First-principles data

Compound	Space group	Case	Theory	Remark	Voronoi spin population of the atom [electrons]
HfO2	Pca21, orthorhombic	Si_Hf–Zr_Hf center, charge +1, spin 1/2, about C1 symmetry, nucleus: Hf with 7 O at 2.01 to 2.48 Å, 2.48 Å from the atom with the most spin	DD-PBE0 on HSE06 geometries	the electron may be partly the host's own	-0.004